r2SCAN+rVV10 gives trigonal GeO2(10-11) covered by rhombohedral AlF3(01-12) a work of separation per unit area of 0.967 J m⁻², a closest atomic contact across the interface of 1.71 Å and an interface dipole (ID) of 2.05 eV.

r2SCAN+rVV10 predicts that TiO2(101) (P4_2/mnm) covered by rutile IrO2(101) (remark: this method failed a lab check: work of separation) has a work of separation per unit area of 3.59 J m⁻².

r2SCAN+rVV10 gives rhombohedral Ca2AsI(10-14) covered by tetragonal BiOCl(001) a work of separation per unit area of 0.311 J m⁻², a closest atomic contact across the interface of 2.86 Å and an interface dipole (ID) of 0.594 eV.

r2SCAN+rVV10 predicts that cubic TiC(100) covered by fcc Ag(100) has a work of separation per unit area of 1.61 J m⁻², a closest atomic contact across the interface of 2.35 Å and a contact potential difference V_CPD of -0.307 eV.

r2SCAN+rVV10 gives rhombohedral RbLuSe2(11-20) covered by orthorhombic GeS(100) a work of separation per unit area of 0.415 J m⁻², a closest atomic contact across the interface of 2.68 Å and an interface dipole (ID) of 0.769 eV.

r2SCAN+rVV10 gives tetragonal GeO2(110) covered by tetragonal MoSi2(101), lattice match 3 (remark: this method failed a lab check: work of separation) a work of separation per unit area of 1.11 J m⁻².

r2SCAN+rVV10 gives perovskite GdScO3(100) covered by cubic NaCl(110) a work of separation per unit area of 0.939 J m⁻², a closest atomic contact across the interface of 2.17 Å and an interface dipole (ID) of -1.16 eV.

r2SCAN+rVV10 predicts that monoclinic La2Si2O7(001) covered by orthorhombic Mo2C(010) (remark: this method failed a lab check: work of separation) has a work of separation per unit area of 1.58 J m⁻².

r2SCAN+rVV10 gives monoclinic As2S3(010) covered by trigonal MgBr2(0001) a work of separation per unit area of 0.187 J m⁻², a closest atomic contact across the interface of 3.39 Å and an interface dipole (ID) of -0.0651 eV.

r2SCAN+rVV10 predicts that Fm-3m LiF(100) on R-3m Cs2O(0001) has a work of separation per unit area of 0.174 J m⁻², a closest atomic contact across the interface of 3.21 Å and an interface dipole (ID) of -0.301 eV.

r2SCAN+rVV10 gives loellingite FeAs2(101) covered by orthorhombic RuP2(101), lattice match 2 a work of separation per unit area of 3.49 J m⁻², a closest atomic contact across the interface of 2.30 Å and an interface dipole (ID) of 0.294 eV.

r2SCAN+rVV10 predicts that rhombohedral Ga7Te10(01-12) covered by cubic NaBr(110) has a work of separation per unit area of 0.307 J m⁻², a closest atomic contact across the interface of 2.47 Å and an interface dipole (ID) of -1.18 eV.

r2SCAN+rVV10 predicts that orthorhombic Sr2Sn(100) covered by rock-salt KF(100) has a work of separation per unit area of 0.506 J m⁻², a closest atomic contact across the interface of 2.43 Å and an interface dipole (ID) of -1.37 eV.

r2SCAN+rVV10 predicts that monoclinic HgCdO2(11-1) covered by hexagonal ZnO(10-10), lattice match 2 has a work of separation per unit area of 0.921 J m⁻², a closest atomic contact across the interface of 2.01 Å and an interface dipole (ID) of 0.128 eV.

r2SCAN+rVV10 gives P-6m2 WC(11-20) on I4/mmm TiAl3(112) a work of separation per unit area of 4.42 J m⁻², a closest atomic contact across the interface of 2.08 Å and a contact potential difference V_CPD of 0.603 eV.

r2SCAN+rVV10 predicts that cubic AlP(111)A covered by cubic GaP(111)B, lattice match 3 has a work of separation per unit area of 2.76 J m⁻², a closest atomic contact across the interface of 2.36 Å and an interface dipole (ID) of 0.513 eV.

r2SCAN+rVV10 predicts that cubic PbTe(100) covered by A-type Nd2O3(0001) has a work of separation per unit area of 0.587 J m⁻², a closest atomic contact across the interface of 2.41 Å and an interface dipole (ID) of -0.387 eV.

r2SCAN+rVV10 predicts that trigonal GeO2(10-11) covered by fcc Cu(110) (remark: this method failed a lab check: work of separation) has a work of separation per unit area of 1.64 J m⁻².

r2SCAN+rVV10 gives Pnma Ca3AsN(110) on Cmc21 Ag2GeS3(010) a work of separation per unit area of 1.68 J m⁻², a closest atomic contact across the interface of 1.80 Å and an interface dipole (ID) of -2.05 eV.

r2SCAN+rVV10 predicts that monoclinic As2Te3(001) covered by cubic SrO(100), lattice match 2 has a work of separation per unit area of 0.471 J m⁻², a closest atomic contact across the interface of 1.80 Å and an interface dipole (ID) of -1.64 eV.

r2SCAN+rVV10 predicts that Pnma CsPbBr3(010) on Fm-3m NiO(100) has a work of separation per unit area of 0.665 J m⁻², a closest atomic contact across the interface of 2.70 Å and an interface dipole (ID) of 0.174 eV.

r2SCAN+rVV10 predicts that Pt(001) on Sr-ended SrZrO3(101) (orthorhombic perovskite structure) (remark: this method failed a lab check: a work of adhesion's change between two substrates) has an interface separation energy of 1.54 J m⁻², a work of adhesion (capped at twice the metal surface energy) of 1.54 J m⁻² and a wetting angle of 113 degrees.

r2SCAN+rVV10 predicts that tetragonal SnO2(110) covered by cubic ScPt(110), lattice match 3 (remark: this method failed a lab check: work of separation) has a work of separation per unit area of 2.42 J m⁻².

r2SCAN+rVV10 gives tetragonal Bi2O2Se(103) covered by tetragonal LaOF(001), lattice match 2 a work of separation per unit area of 0.892 J m⁻², a closest atomic contact across the interface of 2.33 Å and an interface dipole (ID) of 0.788 eV.